DFT results

## the gas-phase protolysis MgCp2 + HCl → MgCpCl + CpH
ωB97M-V//ωB97X-D3(BJ) results
remark: this method missed its lab check on activation energies; a lower saddle may exist
enthalpy barrier at 298 K with respect to the free reactants on the singlet potential energy surface: 19.2 kJ/mol

## B-doped In₂O₃ (Ia-3, 6.25% of In sites substituted, 1.9×10²¹ cm⁻³), r2SCAN cell dimensions of the dopant-free crystal, periodic neutral dopants on 6-coordinate sites with O ligands, local point group 1, spin-orbit effects excluded
HSE06 on r2SCAN geometries results
remark: not checked against measurements; another form is close in energy, and other methods may prefer it; other states lie between the host-like edges
calculated doped-supercell band gap (filled to empty bands, sampled k-points): 2.375 eV